Calculated properties

amorphous InGaZnO₄, In atom (bonded to 5 O; to 6 O without the defect; 2.46 Å from the defect) at an O vacancy (charge +2; the missing O was bonded to 2 In and 1 Ga; nearest metals Ga at 2.4 Å, In at 2.5 Å, In at 2.5 Å, Ga at 3.0 Å and Zn at 3.1 Å)
functional: LAK on r2SCAN geometries
remark: such values missed their lab check, which had only other elements; a learned potential made the glass
¹¹⁵In quadrupolar coupling constant C_Q: 328 MHz